Calculations on a free-standing (101) film of 6 cation layers cut from tetragonal (P42/nmc) ZrO2 (indexed on a 3.6 × 3.6 × 5.2 Å cell, bare, doped with 2 Sc for Zr and 1 O vacancy per 45 Å² cell, dopants in the outermost cation layer) with LDA on r2SCAN+rVV10 geometries (remark: the same calculation in r2SCAN+rVV10 missed its lab check; the doped film is only metastable with the dopants in the middle; includes a rearrangement of a face with the dopants in the middle) yield an E_seg, energy with the dopants at the segregated site minus that with them at the film center of -0.482 eV per Sc.
Calculations on a free-standing (0001) film of 6 cation layers cut from hexagonal (P-3m1) La2O3 (Miller-indexed on a 3.9 × 3.9 × 6.1 Å cell, 2×2 surface supercell, no adsorbates, 1 Sc replacing La per 53 Å² cell in the outermost cation layer) with PBEsol on r2SCAN+rVV10 geometries (remark: the same calculation in r2SCAN+rVV10 missed its lab check; includes a lasting rearrangement of the host) yield an E_seg, energy with the dopants at the segregated site minus that with them at the film center of -0.129 eV per Sc.